Computed values

Ag3Pb2Ge3P6 (space group I-43m), (111) surface by DFT-r2SCAN (remark: may be polar) => surface energy γ 0.79 J/m²
Ga4Cd2Y3Si2 (space group P-3m1), (0001) surface by DFT-r2SCAN => surface energy γ 0.72 J/m²
Mg4As2O (space group I4/mmm), (001) surface by r2SCAN+rVV10 => surface energy γ 0.89 J/m²
Mg2CaSe3 (space group P-3m1), (10-12) surface by r2SCAN+rVV10 => surface energy γ 0.52 J/m²
ScAl3N4 (space group Cm), (010) surface by r2SCAN+rVV10 => surface energy γ 2.08 J/m²
HgBaTe2 (space group P21/c), (010) surface by r2SCAN+rVV10 => surface energy γ 0.41 J/m²
NbTiHf2C4 (space group P2/m), (10-1) surface by DFT-r2SCAN => surface energy γ 1.71 J/m²
In2Cd4Mg13Te18 (space group Pmm2), (121) surface by DFT-r2SCAN (remark: perhaps lowered by a distortion) => surface energy γ 0.35 J/m²
TaTiInO6 (space group P312), (0001) surface by DFT-r2SCAN => surface energy γ 1.08 J/m²
SbN9 (space group P-1), (2-11) surface by r2SCAN+rVV10 => surface energy γ 0.23 J/m²
TiO4H4 (space group Fdd2), (311) surface by r2SCAN+U+rVV10 (remark: perhaps lowered by a distortion) => surface energy γ 0.57 J/m²
Bi4TeSe5 (space group P-3m1), (01-13) surface by r2SCAN+rVV10 => surface energy γ 0.43 J/m²